Simulation summary

[HSE06] C2Co4LaNi2Sc [I4/mmm, #139] (remark: doubtful: the cell and its end members may not have kept one structure): excess enthalpy over a mechanical mixture of P4/mmm ScCo2NiC and P4/mmm LaCo2NiC = 24.83 meV/atom